With SevenNet-l3i5 (machine-learned potential), we obtain for Pt2GeSi (Pmma) a lowest Γ-point phonon frequency excluding acoustic modes (imaginary reported as negative) of -45.85 cm-1.
Calculations on TaMo6 (R-3) with EAM (force field) yield a lowest Γ-point phonon frequency excluding acoustic modes (imaginary reported as negative) of 104.2 cm-1.
Calculations on Y2Nb2C3 (C2/m) with MACE-MPA-0 (machine-learned potential) yield a lowest Γ-point phonon frequency excluding acoustic modes (imaginary reported as negative) of 126.1 cm-1.
With r2SCAN meta-GGA, we obtain for Zr2PdZn2 (P4/mbm) a lowest Γ-point phonon frequency excluding acoustic modes (imaginary reported as negative) of 37.55 cm-1.
With PET-OMat-S (machine-learned potential), we obtain for La2RuIr3 (P63/mmc) a lowest Γ-point phonon frequency excluding acoustic modes (imaginary reported as negative) of 57.41 cm-1.
Calculations on PdNiGeSi (Pmn21) with PET-OMat-S (machine-learned potential) yield a lowest Γ-point phonon frequency excluding acoustic modes (imaginary reported as negative) of 94.20 cm-1.
Calculations on Mg4La2PtAg (Amm2) with DFT (PBEsol) yield a lowest Γ-point phonon frequency excluding acoustic modes (imaginary reported as negative) of 61.53 cm-1.
With DFT (PBEsol), we obtain for Ti7Rh (Immm) a lowest Γ-point phonon frequency excluding acoustic modes (imaginary reported as negative) of 73.57 cm-1.
With SevenNet-0+D3(BJ) (machine-learned potential), we obtain for HfTiB4 (I-4m2) a lowest Γ-point phonon frequency excluding acoustic modes (imaginary reported as negative) of 176.4 cm-1.
With PET-MAD-S 1.6 (machine-learned potential), we obtain for Pd6Au3In2Sb (Immm) a lowest Γ-point phonon frequency excluding acoustic modes (imaginary reported as negative) of 47.53 cm-1.
With MACE-MPA-0 (machine-learned potential), we obtain for LuBiO2 (R-3m) a lowest Γ-point phonon frequency excluding acoustic modes (imaginary reported as negative) of 51.81 cm-1.
With PET-OMat-S (machine-learned potential), we obtain for RuCo2CuAl4 (I4/mmm) a lowest Γ-point phonon frequency excluding acoustic modes (imaginary reported as negative) of 136.7 cm-1.
With DFT (PBEsol), we obtain for YCuBC (P4/nmm) a lowest Γ-point phonon frequency excluding acoustic modes (imaginary reported as negative) of 124.6 cm-1.
Calculations on ZrPt6Zn5 (Cmmm) with DFT (PBEsol) yield a lowest Γ-point phonon frequency excluding acoustic modes (imaginary reported as negative) of 68.33 cm-1.
Calculations on Ir5Rh4 (I4/mmm) with DFT (PBEsol) yield a lowest Γ-point phonon frequency excluding acoustic modes (imaginary reported as negative) of 118.6 cm-1.
With PET-OMat-S (machine-learned potential), we obtain for Y4InSe3 (I4/mmm) a lowest Γ-point phonon frequency excluding acoustic modes (imaginary reported as negative) of 67.47 cm-1.
With DFT (PBEsol), we obtain for Rh2AgSn2 (P4/mbm) a lowest Γ-point phonon frequency excluding acoustic modes (imaginary reported as negative) of 34.39 cm-1.
Calculations on MgCu2Se2 (R-3m) with DFT (PBEsol) yield a lowest Γ-point phonon frequency excluding acoustic modes (imaginary reported as negative) of 64.28 cm-1.
With DFT (PBEsol), we obtain for Ir7Rh2 (P-31m) a lowest Γ-point phonon frequency excluding acoustic modes (imaginary reported as negative) of 101.6 cm-1.
With PET-OMat-S (machine-learned potential), we obtain for VIr2 (I41/amd) a lowest Γ-point phonon frequency excluding acoustic modes (imaginary reported as negative) of 50.08 cm-1.
Calculations on stannite Cu2CdGeS4 with PET-OMat-S+D3(BJ) (machine-learned potential) yield a lowest Γ-point phonon frequency excluding acoustic modes (imaginary reported as negative) of 51.30 cm-1.
Calculations on Nb2WMo3 (Cmmm) with PET-OMAD-S (machine-learned potential) yield a lowest Γ-point phonon frequency excluding acoustic modes (imaginary reported as negative) of 123.2 cm-1.
With DFT (PBEsol), we obtain for MnPd8 (I4/mmm) a lowest Γ-point phonon frequency excluding acoustic modes (imaginary reported as negative) of 122.1 cm-1.
Calculations on Ag4CuS2 (R-3m) with PET-OMat-S (machine-learned potential) yield a lowest Γ-point phonon frequency excluding acoustic modes (imaginary reported as negative) of 31.67 cm-1.